Simulation summary

stibnite diantimony trisulfide, substitutional Cd impurity at the Sb site (Cd_Sb), on the 4c site with 6 S neighbours at a mean 2.84 Å / HSE06 (remark: not checked against measurements) / most positive stable charge state: 1 e / lowest stable charge state: -1 e
α-cristobalite SiO2(101) with 4.9 single silanols per nm², reaction Y-O-H* + TiCl4 → Y-O-TiCl3* + HCl (next cycle's ligand exchange; following O-H* + YCp3 → O-Y(C5H5)2* + CpH and then O-Y(C5H5)2* + H2O → O-Y(C5H5)(OH)* + CpH and then O-Y(C5H5)(OH)* + H2O → O-Y(OH)2* + CpH; the grafted Y is bonded to three O and one OH of the surface), 1.63 nm² cell / r²SCAN+rVV10 (remark: a surface group had already gained or lost an atom, unlike in the equation; the starting fragment isn't quite the equation's) / TS bond length of the new H-Cl bond: 1.63 Å / TS bond length of the new Ti-O bond: 1.78 Å / saddle-point distance R(O···H) of the bond broken in the reaction: 1.14 Å / saddle-point distance R(Ti···Cl) of the bond broken in the reaction: 3.25 Å